{"compound": "Sb₂SeTe₂", "space_group": "P2₁/m, no. 11", "system": "sheet, 1-layer", "method": "HSE06+D3", "ionization potential (IP) [eV]": 5.43}
{"compound": "ordered CsLi₂As₀.₅Sb₀.₅", "space_group": "Pmm2, no. 25", "system": "Zn atom occupying a Li lattice site (Zn_Li) (next to 1 As, 3 Li and 2 Sb), 1-in-16 replacement", "method": "optB88-vdW", "remark": "doubtful: it includes the strain energy of another functional's geometry", "substitutional energy [eV]": 1.38}
{"compound": "MgAu2Al", "space_group": "I4/mmm", "method": "DFT-HSE06", "D(E) averaged from about 0.4 eV below to about 0.4 eV above EF [states/eV per atom]": 0.218}
{"compound": "Ta₃Sr₂NaO₉", "space_group": "P3̄m1, no. 164", "system": "neutral vacancy on the Ta sublattice (V_Ta) (site 2 of 2), 30-atom supercell", "method": "HSEsol", "D(E) averaged from about 0.4 eV below to about 0.4 eV above EF [states/eV per atom]": 0.224}